Simulation summary

a single In adatom at a B step (with a triangular microfacet) of Ru(0001) was studied in PBEsol (remark: the same calculation in r2SCAN+rVV10 missed its lab check on metal adatoms), where its adatom adsorption energy at the lower step edge, referenced to the isolated atom (negative if bound) equals -4.168 eV.
Within RPBE//rev-vdW-DF2, the reaction SiI* + H* → HI* + Si* on Mo/Si-terminated tetragonal MoSi2(110) (remark: not checked against measurements) is found to have a reaction energy for separately adsorbed reactants and products of 0.78 eV.